Simulation summary

crystal, symmetry, case, method, remark, result
orthorhombic InGa₃PBi₃, Pmm2, -, vdW-DF-C09, -, electronic density of states near the Fermi level (within about 0.2 eV) 0.129 states/eV per atom
tetragonal InAu₈, I4/mmm, -, PBEsol, doubtful, electronic density of states near the Fermi level (within about 0.2 eV) 0.333 states/eV per atom
monoclinic W₂Zr₂N₃, C2/m, -, WC, -, electronic density of states near the Fermi level (within about 0.2 eV) 0.254 states/eV per atom
cubic RuLa₃Mg, Pm3̄m, -, WC, -, electronic density of states near the Fermi level (within about 0.2 eV) 0.956 states/eV per atom
orthorhombic Ni₂W, Cmcm, -2% biaxial strain in the (001) plane, r²SCAN, -, electronic density of states near the Fermi level (within about 0.2 eV) 0.712 states/eV per atom; E(ε) − E(0) 18.32 meV atom⁻¹; mean biaxial stress (tension positive) -12.30 GPa
trigonal Co₂HfP₂, P3̄m1, -, rMS-RPBEl, -, electronic density of states near the Fermi level (within about 0.2 eV) 0.785 states/eV per atom
rhombohedral Cr₂Ta₅, R3̄m, +0.75% biaxial strain in the (0001) plane, optPBE-vdW, -, electronic density of states near the Fermi level (within about 0.2 eV) 1.119 states/eV per atom; E(ε) − E(0) 1.695 meV atom⁻¹; mean biaxial stress (tension positive) 2.245 GPa
rhombohedral Sn₂NbS₆, R3̄, -, r²SCAN, -, electronic density of states near the Fermi level (within about 0.2 eV) 0.254 states/eV per atom
tetragonal AgPdSrAsSb, P4/nmm, on the lattice of SrPdCuAsSb, MS-B86bl, -, electronic density of states near the Fermi level (within about 0.2 eV) 0.341 states/eV per atom
orthorhombic germanium selenide, Pmma, -, r2SCAN+D3(BJ), -, electronic density of states near the Fermi level (within about 0.2 eV) 0.081 states/eV per atom
orthorhombic V₂TiHfSi₄, Pmmm, -, HSE06, -, electronic density of states near the Fermi level (within about 0.2 eV) 0.421 states/eV per atom
FeRh3Al2, P4/mmm, -0.8% biaxial strain in the (001) plane, vdW-DF-cx+SOC, -, electronic density of states near the Fermi level (within about 0.2 eV) 0.502 states/eV per atom; maximum site-projected spin moment 3.076 μB; largest orbital moment magnitude on any atom 0.050 μB
trigonal Sn₃Pd₂, P3̄m1, on the lattice of Pd2In3, HSE06, -, electronic density of states near the Fermi level (within about 0.2 eV) 0.365 states/eV per atom
La4Ir3Zn, Pmm2, +3% uniaxial strain along [100], PBEsol, -, electronic density of states near the Fermi level (within about 0.2 eV) 0.651 states/eV per atom; E(ε) − E(0) 3.825 meV atom⁻¹; uniaxial tensile stress (negative in compression) 1.700 GPa
rhombohedral Sn₆CuPt, R3̄, -, PBEsol, -, electronic density of states near the Fermi level (within about 0.2 eV) 0.414 states/eV per atom
RuO2, P42/mnm, +6.75% shear strain between [100] and [001], LDA, -, electronic density of states near the Fermi level (within about 0.2 eV) 0.574 states/eV per atom; E(ε) − E(0) 17.01 meV atom⁻¹; shear stress component 7.943 GPa
tetragonal InGaCs₂I₆, P4/mmm, -, r²SCAN, -, electronic density of states near the Fermi level (within about 0.2 eV) 0.215 states/eV per atom
rhombohedral PtSnTiSe₆, R3, at 1 GPa, LDA, -, electronic density of states near the Fermi level (within about 0.2 eV) 0.349 states/eV per atom
NaCl-type gallium telluride, -, at 6 GPa, r²SCAN, -, electronic density of states near the Fermi level (within about 0.2 eV) 0.345 states/eV per atom; mean Fermi speed 12.78 10⁵ m/s
rhombohedral Cu₅AgNi, R3m, -, MS1, -, electronic density of states near the Fermi level (within about 0.2 eV) 0.438 states/eV per atom
rhombohedral PtSnNbTe₆, R3, -, r2SCAN+rVV10, doubtful, electronic density of states near the Fermi level (within about 0.2 eV) 0.455 states/eV per atom
monoclinic Sn₄Ni₃, C2/m, "-3.6% uniaxial strain along [100], other dimensions held", SG4, "doubtful: the average over energy may be far from the value at the Fermi level itself, and can even change the other way", electronic density of states near the Fermi level (within about 0.2 eV) 0.397 states/eV per atom
trigonal In₂CuAu₃, P3m1, on the lattice of Au3AgIn2, r²SCAN, -, electronic density of states near the Fermi level (within about 0.2 eV) 0.325 states/eV per atom
orthorhombic Al₂PtCo₃Ir₂, Pmmm, +1% biaxial strain in the (001) plane, HSE06, -, electronic density of states near the Fermi level (within about 0.2 eV) 0.253 states/eV per atom; near-EF spin polarization -27.51 %; maximum site-projected spin moment 2.145 μB